Calculated properties

1. CdAuSb [F-43m]: PET-OMat-S (machine-learned potential) average volume per atom 25.1 A^3/atom
2. (11-20)-oriented ordered Ga0.5Al0.5N surface [P3m1], 4.8 Å film: DFT (PBE) mean nearest-neighbour (NN) spacing 1.853 angstrom, geometric slab thickness excluding atomic radii 3.273 angstrom, shortest interatomic distance d_min 1.807 angstrom
3. C54 titanium disilicide, neutral Si antisite on the Ti site (SiTi), 36-atom cell, Si-rich: SevenNet-0 (machine-learned potential) formation enthalpy 1.10 eV
4. Zr4Co4BiSb3 [P-43m]: PET-OMat-S (machine-learned potential) average volume per atom 19.2 A^3/atom
5. B2 CoAl [Pm-3m], (110) surface, 5.9 Å film: DFT (PBE) (remark: doubtful: it includes the strain energy of another functional's geometry) surface energy per unit area 2.13 J m⁻²
6. (10-10)-oriented NiAs-type PtSb surface [P63/mmc], 7.3 Å film: WC (remark: doubtful: it includes the strain energy of another functional's geometry) surface energy per unit area 0.91 J m⁻²
7. (1 1 0)-oriented SnGaTe2 surface [P4/mmm], 15.2 Å film: DFT (PBEsol) work function 4.59 eV
8. Cd3ZnMg4Te8 [R3m]: PET-OMat-S (machine-learned potential) bulk elastic modulus 35 GPa
9. ordered Sb2S1.5Te1.5 [Cm]: MACE-MPA-0+D3(BJ) (machine-learned potential) (remark: without LO-TO splitting) highest-frequency Γ mode without LO–TO splitting 234 cm^-1
10. TaBiSe4 [Cm]: DFT-LDA D(E) averaged from about 0.2 eV below to about 0.2 eV above EF 0.351 states/eV per atom
11. Zn2SSe [P3m1], neutral Zn vacancy (next to 3 S and 1 Se), 36-atom cell: DFT (PBEsol) (remark: doubtful) total magnetic moment per cell 0.438 μB, largest on-site spin moment 0.027 μB
12. Al2YLaO6 [P4/mmm]: HSE06@PBE calculated band gap 4.92 eV
13. (0 1 0)-oriented MoWTaP3 surface [Amm2], 4.9 Å film: DFT (r2SCAN) D(E) averaged from about 0.2 eV below to about 0.2 eV above EF 0.527 states/eV per atom
14. (1 1 0)-oriented CrW2NbP2 surface [P4mm], 4.5 Å film: DFT (PBE) (remark: doubtful) surface energy per unit area 1.70 J m⁻²
15. ordered Sb2Se1.5Te1.5 [Pm]: r2SCAN+D4 (remark: doubtful: it includes the strain energy of another functional's geometry) formation energy -0.17 eV/atom
16. Ti2Pt2GeSi [R3m], (11-20) surface, 4.2 Å film: AM05 work function 3.87 eV
17. Ti2Ga [P63/mmc]: DFT (r2SCAN) calculated band gap 0.00 eV
18. (11-20)-oriented SnInAu surface [R-3m], 4.7 Å film: DFT (PBEsol) (remark: doubtful) D(E) averaged from about 0.2 eV below to about 0.2 eV above EF 0.505 states/eV per atom
19. Cu2CoTi [Pmmm]: DFT (PBEsol) (remark: doubtful: it includes the strain energy of another functional's geometry) formation energy -0.03 eV/atom
20. WGe2 (tungsten digermanide) [I4/mmm], (1 0 0) facet, 8.3 Å film: DFT (PBEsol) mean nearest-neighbour (NN) spacing 2.627 angstrom, geometric slab thickness excluding atomic radii 6.719 angstrom, shortest interatomic distance d_min 2.547 angstrom
21. (1 0 0)-oriented WNb surface [Cmmm], 6.4 Å film: DFT (PBE) work function 3.80 eV
22. InAl2B3N6 [Cm]: DFT (PBE) average electron effective mass 0.43 m₀
23. Al4Ga2InScO12 [P1]: DFT (PBE) (remark: doubtful: it includes the strain energy of another functional's geometry) excess enthalpy over a mechanical mixture of Cm InGaAl2O6 and Cm ScGaAl2O6 2.880 meV atom⁻¹
24. ordered Mg0.75Cd0.25O [Pm-3m]: PET-MAD-S 1.6 (machine-learned potential) bulk elastic modulus 154 GPa
25. diamond cubic silicon [Fd-3m], substitutional P dopant (PSi), 1 in 54: DFT (PBE) cell parameter a 5.461 angstrom, average bond length at the dopant site (4 nearest neighbors) 2.368 angstrom, volume change per atom -0.478 %
26. Pb2SnSe3 [P-3m1], (11-20) surface, 10.7 Å film: DFT (PBEsol) work function 4.29 eV
27. MoHfCN [P3m1], neutral C antisite on the N site (CN), 36-atom cell, from the pure elements: PET-OMat-S (machine-learned potential) formation enthalpy 1.85 eV
28. BiSbSeTe2 [R3m], free-standing 2D crystal, 1 layer: PBE+D3(BJ) cleavage energy Ecl 0.46 J m⁻²
29. stishovite (SiO2) [P42/mnm], (110) surface, 15.0 Å film: DFT (r2SCAN) E_vac − E_VBM 8.30 eV; vs experimental value: SiO2 (amorphous): ionisation energy 9.4 eV
30. (0 0 1)-oriented CuAl2 surface [Immm], 12.4 Å film: RPBE work function 3.86 eV
31. ScAlO3 (scandium aluminate) [C2/m], (1 0 0) facet, 12.5 Å film: DFT (PBE) surface energy per unit area 0.51 J m⁻²
32. V3Ga (vanadium-gallium) [Cmmm], (0 1 0) facet, 8.3 Å film: DFT (PBE) surface energy per unit area 1.69 J m⁻²